Computed values

We ran r2SCAN+rVV10 on the band of the bend of OH bonded to Ga and In (the higher in wavenumber of 2 such; one mode per cell) at the reacting site after the step O-GaMe2* + H2O → O-GaMe(OH)* + CH4 (earlier: GaMe3 binds at O-H and loses Me as CH4) on amorphous InGaZnO4 surface with 6.9 OH groups per nm² (simulation cell of 1.2 nm²) (remark: such values missed their lab check in r2SCAN+rVV10; one small patch, and a learned potential made the glass; the product may have lower forms) and found that its harmonic vibrational frequency is 1017 1/cm and its harmonic wavenumber ν̃ of the deuterated analogue (D instead of H) is 761 1/cm.
When a complex of a B-on-Ga substitution and a Cu-on-Ga substitution in gallium monoarsenide (GaAs) (charge -2, Cs symmetry, local vibrational mode: the 3rd highest of 3) is calculated with DFT-r2SCAN, the harmonic frequency is 467 1/cm, the ω_harm (64-site cell, 1 k-point) is 459 1/cm and the harmonic LVM frequency for ¹⁰B instead of ¹¹B at the defect B site is 488 1/cm.
We ran r2SCAN+rVV10 on a gain peak (mostly the symmetric C-H stretch of CH3 bonded to C) in the infrared difference spectrum (after less before, reacting groups only, field normal to the surface, 20 cm-1 line width) of the step O-SiMe3* + [AlMe2(OiPr)]2 → O-Al2Me3(OiPr)2* + SiMe4 (earlier: SiMe3(NMe2) binds at O-H and loses NMe2 as HNMe2) on Q³ α-cristobalite SiO2(101) surface (4.9 SiOH nm⁻²) (simulation cell of 1.6 nm²) (remark: such values missed their lab check in r2SCAN+rVV10; the product may have lower forms) and found that its harmonic vibrational frequency is 3022 1/cm.
When a complex of a Si-on-In substitution and a missing P atom in indium monophosphide (InP) (charge 0, Cs symmetry, local vibrational mode: the 6th highest of 6, in a phonon gap) is calculated with DFT-r2SCAN (remark: its lab check passed, but had no case like this), the harmonic frequency is 189 1/cm and the harmonic LVM frequency ω with ³⁰Si instead of ²⁸Si as the defect Si atom is 188 1/cm.